## RbCu₃OSe (space group P3m1)
MACE-MPA-0 (machine-learned potential) results
remark: without LO-TO splitting
highest zone-center phonon frequency: 510 cm-1

## Ga₅N₂PAs₂ (space group R3m)
DFT-r2SCAN results
density: 5.306 g/cm³
mean distance to the nearest neighbour: 2.152 Å
lattice constant a: 3.661 Å
lattice constant c: 45.09 Å
mean distance from the Ga site to its first shell of neighbours: 2.233 Å

## In3GaAl2P6 (space group Pmm2)
DFT (LDA) results
theoretical band gap: 1.41 eV

## Pb₅SnS₆ (space group P3̄m1)
DFT-r2SCAN results
theoretical smallest direct gap: 0.456 eV

## ZrCo₅ (space group F4̄3m)
EAM (force field) results
bulk modulus: 181 GPa

## Ta₂V₂CN (space group Imm2)
HSE12s results
density of states within about 0.2 eV of the Fermi level: 0.545 states/eV per atom

## wolframite InTaO4 (space group P2/c), +1% uniaxial strain along [010]
DFT-r2SCAN results
lowest optical phonon at the zone centre (negative if imaginary): 107.5 cm⁻¹
mean electronic relative permittivity: 4.493
long-wavelength refractive index (mean over directions): 2.120

## Sn₂Ge₃SiN₈ (space group R3m), uniaxial strain ∥ [0001]: -0.75%
DFT-r2SCAN results
lowest optical phonon at the zone centre (negative if imaginary): 120.9 cm⁻¹
mean lattice thermal conductivity at 300 K: 15.14 W/(m K)
lattice thermal conductivity across the c axis at 300 K: 14.42 W/(m K)
lattice thermal conductivity along the c axis at 300 K: 16.59 W/(m K)
mean lattice thermal conductivity at 300 K with a single isotope of each element: 15.60 W/(m K)

## LiO4Cl (space group I-42m)
RPA@r2SCAN results
formation energy: -0.52 eV/atom
experiment: LiO4Cl (Pnma): formation enthalpy = -368.6 kJ/mol, or -0.6367 eV/atom

## Be₂Zn₂S₃Te (space group Amm2), at 4 GPa
DFT-PBEsol results
lowest optical phonon at the zone centre (negative if imaginary): 69.28 cm⁻¹
mean electronic relative permittivity: 6.567
long-wavelength refractive index (mean over directions): 2.562

## Rb₂BaThSe₄ (space group P2/m)
rev-vdW-DF2 results
remark: doubtful: it includes the strain energy of another functional's geometry
formation energy: -1.72 eV/atom

## SiC (space group P6₃/mmc)
DFT (LDA) results
density of states within about 0.2 eV of the Fermi level: 0.124 states/eV per atom
energy relative to the P63mc structure: 732.5 meV/atom

## HfTi₂Au (space group P4/mmm)
PET-OMat-S (machine-learned potential) results
formation energy: -0.24 eV/atom

## CaCd₂ZnSe₄ (space group R3m), at 4 GPa
DFT-HSE06 results
volume: 26.9 Å³/atom

## NaMg4Sb3 (space group R-3m)
DFT-PBEsol results
theoretical smallest direct gap: 0.777 eV

## Ag₂HfCl₆ (space group R3̄)
r2SCAN+SOC results
mean electron effective mass: 1.45 m_e